According to r²SCAN, uranium iridium boride (UIr3B2) (P6/mmm) (+1.5% uniaxial strain along [0001]) has a density of states within about 0.2 eV of the Fermi level of 0.446 states/eV per atom, a spin polarisation near the Fermi level of 48.32 %, a largest spin moment on one atom of 2.092 μB, an energy relative to the unstrained cell of 2.634 meV/atom and a uniaxial stress, positive in tension of 4.501 GPa.
At the MS-B86bl level, the Nb-Ru-Al compound NbRu5Al4 (P4/mmm) shows a density of states within about 0.2 eV of the Fermi level of 0.600 states/eV per atom.
According to r²SCAN, VRuCoAl (P4mm) (on the lattice of VRuCoGa) has a density of states within about 0.2 eV of the Fermi level of 0.480 states/eV per atom, a mean Fermi velocity of 2.022 10⁵ m/s, a spin polarisation near the Fermi level of 83.98 %, a shear modulus (Hill average) of 119.4 GPa, a Young's modulus (Hill average) of 300.5 GPa and an elastic constant C11 of 359.9 GPa.
According to r²SCAN, zirconium aluminum nitride (Zr4AlN5) (R-3m) (on the lattice of Zr4CrN5) has a density of states within about 0.2 eV of the Fermi level of 0.215 states/eV per atom.